Q: What does PBE+D3(BJ) give for La₅AgPb₃ [P6₃/mcm] (+1.6% biaxial strain in the (10-10) plane) (remark: doubtful)?
A: The D(E) averaged from about 0.4 eV below to about 0.4 eV above EF is 0.954 states/eV per atom.

Q: What does PBE+U give for SnTiO2 [P-6]?
A: The D(E) averaged from about 0.4 eV below to about 0.4 eV above EF is 0.450 states/eV per atom.

Task: estimate the DFT-PBEsol result for pyrite-type NiS2 [Pa-3] (+2% biaxial strain in the (001) plane, other dimensions held).
Answer: D(E) averaged from about 0.4 eV below to about 0.4 eV above EF 0.715 states/eV per atom, strain energy 8.626 meV atom⁻¹ and average in-plane stress (tensile positive) 4.862 GPa

Task: estimate the DFT-PBEsol result for HfTiVN₃ [P-3m1] (P-3m1 order with 0% unlike pairs).
Answer: D(E) averaged from about 0.4 eV below to about 0.4 eV above EF 0.503 states/eV per atom and configurational energy (P3m1 ordering taken as zero) 4.330 meV atom⁻¹